Computed values

Compound  Space group  System  lab value  Theory  Remark  Result
rhombohedral MgS<sub>4</sub>Sn<sub>3</sub>  R-3m, #166  -  -  PBEsol  -  E<sub>form</sub> -0.67 eV atom⁻¹
orthorhombic GaYZn  Imm2, #44  -  -  PET-OMAD-S (machine-learned potential)  -  volume per atom 19.2 Å³/atom
triclinic C<sub>7</sub>H<sub>5</sub>Br<sub>2</sub>NO<sub>2</sub>  P-1, #2  3 GPa  -  HSE06+D3  -  calculated electronic band gap 3.62 eV
Cs2MoI6  P-3m1  -  -  SevenNet-0 (machine-learned potential)  -  K<sub>0</sub> 7 GPa
scheelite-type KO<sub>4</sub>Tc  -  +0.8% (001) biaxial strain  -  PET-OMat-S (machine-learned potential)  -  strain energy 0.214 meV atom⁻¹; mean in-plane stress σ<sub>∥</sub> (positive = tensile) 0.235 GPa
CoNi5  P2/m  -  -  PBEsol+SOC  -  density of electronic states g(E) within roughly 0.2 eV on either side of the Fermi level 1.383 states/eV per atom; max. atomic spin moment m<sub>s</sub> 1.688 μB; maximum magnitude of the site-projected orbital moment 0.071 μB
monoclinic I<sub>3</sub>N<sub>3</sub>W<sub>2</sub>  Pm, #6  -  -  SCAN  doubtful  density of electronic states g(E) within roughly 0.2 eV on either side of the Fermi level 0.248 states/eV per atom
monoclinic Cd<sub>2</sub>Hg<sub>2</sub>S<sub>2</sub>Se<sub>3</sub>Zn  Cm, #8  +1% (100) biaxial strain  -  GW (G₀W₀@r²SCAN)  -  calculated electronic band gap 0.86 eV
4H-CSi  P6<sub>3</sub>mc, #186  +1.2% [1-100]/[0001] shear strain  unstrained CSi (4H, P63mc): hole mass = 1 m_e (300 K); unstrained CSi (cubic, F-43m): smallest direct gap = 6.0 eV (300 K)  HSE06  -  calculated minimum direct band gap 4.401 eV; hole effective mass m<sub>h</sub>* harmonically averaged over directions 0.664 m₀; strain energy 0.794 meV atom⁻¹; shear component of the stress tensor 2.066 GPa
Fe6Co2MnNi  P4mm  P4mm order with 0% unlike pairs  -  PET-OMat-S (machine-learned potential)  -  volume per atom 11.4 Å³/atom
Pb3CdSe4  I4/mmm  -  -  evGW@r²SCAN  -  lowest photon energy hν with α ≥ 10 μm⁻¹ 1.903 eV; reflectance at 589 nm 49.25 %; 589 nm refractive index 5.509; 193 nm refractive index 1.046; extinction coefficient at 193 nm 1.571
cubic NbPt<sub>2</sub>  Fd-3m, #227  lattice parameters set to NbNi<sub>2</sub> values  -  PBEsol  -  Poisson's ratio (Hill) 0.325; v<sub>L</sub> (polycrystal) 7.621 km s⁻¹; polycrystalline shear wave velocity 3.880 km s⁻¹; elastic Debye temperature θ<sub>D</sub> 557.6 K